First-principles data

According to HSEsol, the point defect C_N (site 4 of 6) in Hf₃Ta₂NbN₆ [P3m1] (1 out of 24) has a DOS within ~0.4 eV of E_F of 0.205 states/eV per atom.
At the LDA level, the point defect Cu_Pt in orthorhombic PtSi (Cu doping level: 25%) shows a DOS within ~0.4 eV of E_F of 0.290 states/eV per atom.